DFT results

compound, symmetry, method, remark, spin polarisation of the electronic states near the Fermi level [%], maximum local spin moment [μ_B]
Sr2RuFeO6, Fm-3m, DFT-PBE, not the ground state, 32.98, 3.448